First-principles data

gas-phase dissociative electron attachment e⁻ + ZnEt(nPr) → ZnEt + nPr⁻
functional: B2GP-PLYP-D3(BJ)//ωB97X-D3(BJ)
remark: not checked against measurements
0 K thermochemical threshold energy: 2.92 eV

surface-bound Zn(C2H5)(acac) on Ir(111), acac: acetylacetonate
functional: r2SCAN+rVV10//rev-vdW-DF2
remark: the same calculation in rev-vdW-DF2 missed its lab check on binding energies
G_ads (harmonic), 10 Pa, 200 °C: -1.69 eV
G_ads (harmonic), 10 Pa, 300 °C: -1.35 eV
G_ads (harmonic), 10 Pa, 400 °C: -1.01 eV

3C-SiC (#216), Sb atom occupying a Si lattice site (SbSi), net charge +1 e
functional: PBEsol
remark: from a small supercell, whose images affect the defect strongly
isotropic on-site force constant of Sb: 28.1 eV/Å²

gaseous CHBrI, name: bromoiodomethyl radical
functional: PBE0-D3(BJ)//ωB97X-D3(BJ)
adiabatic ionization potential: 7.96 eV